{"compound": "bare (110) face of molybdenum", "system": "reaction [C5H14NSi]* + Hf(NMe2)4 → NMe2* + [C5H14NSi]Hf(NMe2)3* (Hf(NMe2)4 = tetrakis(dimethylamido)hafnium) at a full inhibitor layer of (dimethylamino)trimethylsilane (bound by SiMe3(NMe2) → SiC5H14N* + ½ H2; 2.0 per nm²), 1.54 nm² supercell", "method": "r2SCAN+rVV10", "d_short(Hf-N) of the reacting pairs at the TS [Å]": 2.36, "larger reactive Hf-N separation at the transition state [Å]": 3.29, "r‡(N–Mo) for the reacting atoms [Å]": 2.29}
{"compound": "bare Ru(0001)", "system": "reaction [C5H14NSi]* + HfCp2Cl2 → Cl* + [C5H14NSi]Hf(C5H5)2Cl* (HfCp2Cl2 = dichlorobis(cyclopentadienyl)hafnium) at a full inhibitor layer of (dimethylamino)trimethylsilane (bound by SiMe3(NMe2) → SiC5H14N* + ½ H2; 1.9 per nm²), 1.57 nm² cell", "method": "r2SCAN+rVV10", "remark": "an unconfirmed saddle", "r‡(Hf–N) for the reacting atoms [Å]": 2.53, "r‡(Hf–Cl) for the reacting atoms [Å]": 3.04, "r‡(Cl–Ru) for the reacting atoms [Å]": 3.62}
{"compound": "bare (111) face of copper", "system": "reaction [C6H6N]* + Hf(OtBu)4 → OtBu* + [C6H6N]Hf(OtBu)3 (Hf(OtBu)4 = tetrakis(tert-butoxo)hafnium) at a full inhibitor layer of aniline (bound by aniline → C6H6N* + ½ H2; 5.4 per nm²), 1.48 nm² supercell", "method": "r2SCAN+rVV10", "remark": "a surface atom is drawn up, over an unknown barrier; an inhibitor lifts off the surface, over an unknown barrier; an unconfirmed saddle", "r‡(Hf–N) for the reacting atoms [Å]": 2.17, "r‡(Hf–O) for the reacting atoms [Å]": 3.61, "r‡(O–Cu) for the reacting atoms [Å]": 1.84, "r‡(N–Cu) for the reacting atoms [Å]": 1.95}
{"compound": "bare (110) face of tungsten", "system": "reaction [C5H14NSi]* + HfI4 → I* + [C5H14NSi]HfI3* at a full inhibitor layer of (dimethylamino)trimethylsilane (bound by SiMe3(NMe2) → SiC5H14N* + ½ H2; 2.0 per nm²), 1.48 nm² supercell", "method": "r2SCAN+rVV10", "r‡(Hf–N) for the reacting atoms [Å]": 2.83, "r‡(Hf–I) for the reacting atoms [Å]": 3.00, "r‡(I–W) for the reacting atoms [Å]": 2.91}
{"compound": "amorphous SiO2 surface bearing 4.1 OH groups per nm²", "system": "reaction [C6H4N3]* + HfCp(NMe2)3 → NMe2* + [C6H4N3]Hf(C5H5)(NMe2)2 (HfCp(NMe2)3 = (cyclopentadienyl)tris(dimethylamido)hafnium) at a full inhibitor layer of benzotriazole (bound by benzotriazole + OH* → C6H4N3* + H2O; 2.1 per nm²), less one molecule per cell,, 1.45 nm² supercell", "method": "r2SCAN+rVV10", "remark": "an unconfirmed saddle; one patch of a glass that a learned potential made; the reference layer relaxed to a lower form; the slab has a lower form", "d_short(Hf-N) of the reacting pairs at the TS [Å]": 2.66, "larger reactive Hf-N separation at the transition state [Å]": 3.16, "d_short(N-Si) of the reacting pairs at the TS [Å]": 1.83, "larger reactive N-Si separation at the transition state [Å]": 2.50}